First-principles data

compound, space group, functional, static dielectric constant
F5LiMnNa2, "Ima2, no. 46", "r2SCAN+U, with HSE06's ε∞", 6.4